DFT results

compound & space group & system & functional & result & experiment \\
\hline
TaNbCN & P3m1, No. 156 & biaxially strained by -2.4% in the (0001) plane & PBE & D(E) averaged from about 0.2 eV below to about 0.2 eV above E$_{F}$ 0.340 states/eV per atom; average electron speed at the Fermi level 4.791 10⁵ m/s & - \\
Cu3Au-type Pd$_{3}$Mn & - & - & r2SCAN & D(E) averaged from about 0.2 eV below to about 0.2 eV above E$_{F}$ 0.770 states/eV per atom; average electron speed at the Fermi level 4.207 10⁵ m/s; spin polarisation of the electronic states near the Fermi level -35.67 %; maximum local spin moment 4.148 μ_B & Pd3Mn (tetragonal, I4/mmm): ordered moment 4.1 μB (for Mn, 77 K) \\
bcc W & - & biaxially strained by -1.5% in the (110) plane & PBEsol & D(E) averaged from about 0.2 eV below to about 0.2 eV above E$_{F}$ 0.455 states/eV per atom; average electron speed at the Fermi level 8.405 10⁵ m/s; E$_{strain}$ 12.44 meV atom⁻¹; mean in-plane normal stress in the tension-positive convention -9.047 GPa & - \\
Co3NiC2 & Pm & +2.4% biaxial strain in the (001) plane & PBEsol & D(E) averaged from about 0.2 eV below to about 0.2 eV above E$_{F}$ 0.644 states/eV per atom; mean in-plane normal stress in the tension-positive convention 7.328 GPa & - \\